Simulation summary

baddeleyite-type hafnium dioxide, Tc at the Hf position, charge -2, spin 1/2, about C1 symmetry, nucleus: Hf with 7 O at 2.00 to 2.25 Å, 3.28 Å from the atom with the most spin by DD-PBE0 on HSE06 geometries (remark: hardly checked against measurements for such a metal; the isotropic part lacks core polarization) → isotropic hyperfine coupling constant of ¹⁷⁷Hf 6.39 MHz, ¹⁷⁷Hf dipolar HFC A_dip (A∥ = A_iso + 2A_dip) 0.27 MHz
HfZrO4 in Pc, Al on Zr's site next to interstitial H, polar orthorhombic phase, Hf and Zr in alternate (001) planes, charge -1, spin 1/2, about C1 symmetry, nucleus: Hf with 7 O at 2.05 to 2.27 Å, 3.28 Å from the atom with the most spin by DD-PBE0 on HSE06 geometries (remark: hardly checked against measurements for such a metal; this charge is never the stable one; the isotropic part lacks core polarization) → isotropic hyperfine coupling constant of ¹⁷⁷Hf -9.11 MHz, ¹⁷⁷Hf dipolar HFC A_dip (A∥ = A_iso + 2A_dip) 3.88 MHz
HfSiO4 in I41/amd, Al on Si's site next to B on Si's site, charge -1, spin 1/2, about Cs symmetry, nucleus: Hf with 8 O at 2.07 to 2.31 Å, 2.31 Å from the atom with the most spin by DD-PBE0 on HSE06 geometries (remark: the isotropic part lacks core polarization) → isotropic hyperfine coupling constant of ¹⁷⁷Hf -11.4 MHz, ¹⁷⁷Hf dipolar HFC A_dip (A∥ = A_iso + 2A_dip) -0.68 MHz
wurtzite aluminium nitride, V_Al–Hf_Al, charge +1, spin 3/2, about Cs symmetry, nucleus: Hf with 4 N at 1.96 to 2.07 Å, part of the defect, 4.47 Å from the atom with the most spin by DD-PBE0 on HSE06 geometries (remark: the ground state is unsure; the isotropic part lacks core polarization) → isotropic hyperfine coupling constant of ¹⁷⁷Hf -2.56 MHz, ¹⁷⁷Hf dipolar HFC A_dip (A∥ = A_iso + 2A_dip) 0.31 MHz